Simulation summary

[DFT (LDA)] Al2SeS (space group R3m): harmonic mean of the directional hole effective masses = 0.473 m0
[PBE+D3(BJ)] Al2PAs (space group R3m): V/N = 22 Å³ per atom
[DFT-PBEsol] La4Y2O9 (space group R3), -1% biaxial strain in the (0001) plane: a-axis length = 6.554 Å, c-axis lattice parameter = 18.09 Å, mass density = 6.494 g cm⁻³, ⟨dNN⟩ = 2.318 Å, min. Y–1NN distance = 2.201 Å, longest Y–neighbour distance in the first coordination sphere = 2.267 Å
[DFT-r2SCAN] Sn3S4Se2 (space group P-3m1) (remark: doubtful: it includes the strain energy of another functional's geometry): E_form = -0.5 eV/atom
[DFT-PBEsol] rutile ZnF2 (space group P4_2/mnm), -0.8% uniaxial strain along [100]: minimum optical phonon frequency ω_min at the Γ point (imaginary modes negative) = 56.04 1/cm, average ε∞ = 2.574, static refractive index n(0) averaged over directions = 1.604; vs experiment: unstrained ZnF2 (rutile, P42/mnm): refractive index 1.497 (single crystal)
[DFT-PBEsol] Ir2GeSi (space group Pmn21): E_form = -0.5 eV/atom
[DFT-PBE] Al3P2As (space group P3m1), +1% uniaxial strain along [0001]: energy difference ΔE with respect to the unstrained lattice = 0.992 meV atom⁻¹, uniaxial tensile stress (negative in compression) = 1.451 GPa
[DFT (LDA)] SnPtSe4 (space group P-3m1), -1.5% biaxial strain in the (0001) plane, other dimensions held: theoretical bandgap = 0.0 eV
[PBE+D3] LiCuS (space group P6_3/mmc), +1% biaxial strain in the (0001) plane: theoretical bandgap = 0.9 eV; vs experiment: LiCuS (phase not stated): optical gap 2.5 eV (forbidden direct transition assumed, sputtered film, optical transmission and reflection)
[HSE06@PBE] SrI2 (space group Pnma), -0.75% uniaxial strain along [100]: theoretical direct band gap = 4.727 eV
[MACE-MPA-0 (machine-learned potential)] NbWSe4, freestanding sheet, +1% biaxial strain in its plane: energy difference ΔE with respect to the unstrained lattice = 2.890 meV atom⁻¹, mean in-plane 2D stress (positive = tensile) = 1.368 N/m
[PET-OMAD-S (machine-learned potential)] NbSSe, freestanding sheet, +0.75% biaxial strain in its plane: energy difference ΔE with respect to the unstrained lattice = 1.196 meV atom⁻¹, mean in-plane 2D stress (positive = tensile) = 0.774 N/m